First-principles data

Na2GeN2 in I4/mmm, (100) in-plane biaxial strain of +1.5%, no out-of-plane cell relaxation by DFT-HSE06 → calculated E_g (direct) 1.577 eV, strain energy 2.871 meV atom⁻¹, ⟨σ_∥⟩ (tension positive) 1.783 GPa
AlInSi2S6 in Cm, -1.2% uniaxial strain along [100] by HISS → calculated E_g (direct) 2.865 eV
BeZn2HgTe4 in P-42m by DFT (LDA) → calculated E_g (direct) 0.862 eV
MgCd5S6 in Cm, (010) in-plane biaxial strain of -3.6%, no out-of-plane cell relaxation by DFT-HSE06 → calculated E_g (direct) 2.575 eV
herzenbergite (SnS), (001)-plane biaxial strain: -1.5% by QSGW → calculated E_g (direct) 1.728 eV [experimental value: unstrained SnS (orthorhombic, Pnma): smallest direct gap 1.3 eV (approximate)]
HfSeH2 in R3m by QSGW → calculated E_g (direct) 1.577 eV
K3Cd2Cl7 in I4/mmm by BLYP → calculated E_g (direct) 2.940 eV
BI3 in P63/m, at 8 GPa by r2SCAN+D4 → calculated E_g (direct) 2.095 eV
Pb4CdSTe4 in R-3m, (0001)-plane biaxial strain: +1.6% by DFT-HSE06 → calculated E_g (direct) 1.035 eV, strain energy 3.394 meV atom⁻¹, ⟨σ_∥⟩ (tension positive) 1.063 GPa
La2YLuO6 in P21/c by TASK → calculated E_g (direct) 5.599 eV
ordered K0.5Na0.5AgSe in P-3m1 by DFT-HSE06 → calculated E_g (direct) 0.914 eV
CsLi2AsBr6 in R-3 by DFT (LDA) → calculated E_g (direct) 3.148 eV